Relaxed structures from a DFT study of Se on S's site in free-standing monolayer 1T-ZrS2

They can include metastable forms and reference structures, such as a clean host or a free molecule. Learned potentials proposed many of the starting structures, and made any amorphous part.

A slab (S71SeZr36, charge +1, net moment 1 μB), relaxed in HSE06:
108
Lattice="22.0655 0 0 -11.0328 19.1093 0 0 0 19" pbc="T T F"
S 1.832 1.067 7.981
S 5.518 1.069 7.982
S 9.195 1.069 7.984
S 12.87 1.068 7.982
S 16.548 1.066 7.976
S 20.236 1.068 7.979
S 0.001 4.239 7.982
S 11.029 4.249 7.995
S 14.704 4.248 7.986
S 3.694 4.256 7.985
S 7.358 4.251 7.998
S 18.373 4.254 7.974
S -1.839 7.431 7.971
S 1.845 7.43 7.981
S 5.523 7.431 7.996
S 9.191 7.428 8
S 12.865 7.428 7.99
S 16.541 7.432 7.978
S -3.68 10.616 7.97
S 0.003 10.616 7.971
S 3.684 10.614 7.982
S 7.356 10.611 7.991
S 11.028 10.61 7.987
S 14.705 10.612 7.977
S -5.518 13.799 7.969
S -1.838 13.802 7.969
S 1.842 13.801 7.973
S 5.519 13.798 7.978
S 9.191 13.794 7.98
S 12.869 13.793 7.974
S -7.355 16.987 7.969
S -3.676 16.99 7.971
S 0.001 16.99 7.974
S 3.679 16.988 7.972
S 7.357 16.985 7.973
S 11.031 16.97 7.97
Zr 14.708 -0.002 9.407
Zr 1.858 3.197 9.392
Zr 5.524 3.182 9.43
Zr 9.195 3.184 9.43
Zr 12.869 3.185 9.424
Zr 16.54 3.186 9.417
Zr 20.205 3.197 9.391
Zr -3.681 6.379 9.409
Zr -0.002 6.375 9.411
Zr 3.679 6.378 9.428
Zr 7.357 6.371 9.441
Zr 11.032 6.371 9.433
Zr 14.708 6.372 9.421
Zr -5.519 9.557 9.407
Zr -1.84 9.558 9.4
Zr 1.837 9.558 9.407
Zr 5.517 9.557 9.426
Zr 9.194 9.554 9.43
Zr 12.871 9.554 9.419
Zr -7.355 12.737 9.405
Zr -3.678 12.739 9.402
Zr -0.001 12.741 9.403
Zr 3.676 12.74 9.411
Zr 7.354 12.737 9.419
Zr 11.033 12.736 9.414
Zr -9.19 15.917 9.405
Zr -5.515 15.921 9.4
Zr -1.839 15.923 9.403
Zr 1.838 15.923 9.406
Zr 5.514 15.922 9.405
Zr 9.191 15.916 9.411
Zr -7.353 19.104 9.41
Zr -3.677 19.106 9.408
Zr -0.001 19.107 9.413
Zr 7.35 19.106 9.404
Zr 11.032 19.086 9.39
S 3.673 2.117 10.846
S 18.385 2.119 10.84
S -1.845 5.315 10.837
S 1.833 5.308 10.845
S 16.55 5.309 10.847
S -3.678 8.497 10.84
S -0.004 8.495 10.84
S 14.712 8.495 10.849
S -5.516 11.679 10.839
S -1.84 11.678 10.835
S 1.834 11.679 10.841
S 12.873 11.679 10.847
S -7.353 14.86 10.837
S -3.679 14.862 10.835
S -0.002 14.862 10.838
S 3.676 14.865 10.841
S 7.351 14.865 10.846
S 11.033 14.861 10.842
S -9.191 18.037 10.835
S -5.518 18.042 10.84
S -1.841 18.043 10.842
S 1.84 18.044 10.842
S 5.517 18.047 10.839
S 9.189 18.043 10.837
S 7.354 2.113 10.857
S 11.033 2.116 10.856
S 14.711 2.117 10.85
S 5.511 5.305 10.863
S 9.194 5.303 10.868
S 12.873 5.305 10.859
S 3.67 8.497 10.855
S 7.352 8.496 10.866
S 11.034 8.494 10.861
S 5.512 11.682 10.852
S 9.193 11.681 10.854
Se -0.006 2.118 11.031

A slab (S71SeZr36, charge -1, net moment 1 μB), relaxed in HSE06:
108
Lattice="22.0655 0 0 -11.0328 19.1093 0 0 0 19" pbc="T T F"
S 9.192 1.061 7.944
S 12.872 1.061 7.943
S 11.032 4.246 7.937
S 9.191 7.43 7.943
S 12.872 7.43 7.943
S -3.677 10.615 7.944
S 0 10.613 7.939
S 3.677 10.615 7.944
S 7.354 10.616 7.937
S 11.032 10.617 7.943
S 14.71 10.616 7.937
S -5.517 13.802 7.944
S -1.84 13.8 7.941
S 1.839 13.8 7.941
S 5.516 13.802 7.943
S -3.681 16.987 7.939
S -0.001 16.987 7.941
S 3.68 16.987 7.939
S 1.826 1.069 7.996
S 5.508 1.062 7.959
S 16.556 1.063 7.958
S 20.239 1.069 7.995
S 0 4.232 7.997
S 3.677 4.246 7.961
S 7.352 4.246 7.951
S 14.713 4.246 7.951
S 18.388 4.246 7.961
S -1.836 7.424 7.959
S 1.835 7.424 7.959
S 5.514 7.429 7.951
S 16.55 7.429 7.95
S 9.195 13.803 7.951
S 12.87 13.803 7.95
S -7.36 16.992 7.959
S 7.359 16.992 7.958
S 11.032 16.986 7.961
Zr 3.677 0 9.408
Zr 7.352 0.001 9.382
Zr 11.031 0 9.377
Zr 14.71 0.001 9.381
Zr 18.385 -0.001 9.406
Zr 1.853 3.194 9.422
Zr 5.517 3.185 9.398
Zr 9.192 3.184 9.379
Zr 12.872 3.185 9.378
Zr 16.547 3.185 9.398
Zr 20.21 3.193 9.42
Zr -3.678 6.371 9.398
Zr 0.001 6.369 9.408
Zr 3.68 6.37 9.398
Zr 7.356 6.37 9.38
Zr 11.033 6.369 9.376
Zr 14.71 6.37 9.38
Zr -5.517 9.554 9.378
Zr -1.84 9.553 9.381
Zr 1.839 9.552 9.381
Zr 5.515 9.554 9.379
Zr 9.193 9.555 9.377
Zr 12.871 9.554 9.376
Zr -7.356 12.74 9.378
Zr -3.679 12.739 9.376
Zr -0.001 12.738 9.375
Zr 3.677 12.738 9.377
Zr 7.356 12.74 9.378
Zr 11.032 12.74 9.38
Zr -9.194 15.924 9.398
Zr -5.519 15.925 9.381
Zr -1.841 15.925 9.375
Zr 1.839 15.925 9.375
Zr 5.517 15.923 9.381
Zr 9.193 15.924 9.398
Zr 11.032 19.092 9.42
S 3.698 2.118 10.844
S 7.364 2.12 10.828
S 11.032 2.12 10.811
S 14.7 2.12 10.828
S 18.366 2.118 10.843
S -1.847 5.328 10.844
S 1.845 5.328 10.844
S 5.524 5.313 10.828
S 9.196 5.308 10.814
S 12.869 5.308 10.813
S 16.539 5.313 10.827
S -3.681 8.502 10.827
S -0.001 8.504 10.825
S 3.679 8.502 10.828
S 7.356 8.495 10.814
S 11.032 8.493 10.816
S 14.708 8.495 10.813
S -5.515 11.679 10.812
S -1.84 11.681 10.812
S 1.838 11.681 10.812
S 5.513 11.679 10.811
S 9.192 11.676 10.814
S 12.872 11.675 10.813
S -7.349 14.855 10.827
S -3.675 14.861 10.811
S -0.001 14.862 10.813
S 3.673 14.861 10.811
S 7.347 14.855 10.827
S 11.032 14.852 10.827
S -9.18 18.031 10.844
S -5.507 18.041 10.825
S -1.836 18.045 10.812
S 1.835 18.045 10.811
S 5.507 18.042 10.824
S 9.179 18.032 10.843
Se -0.001 2.123 11.063
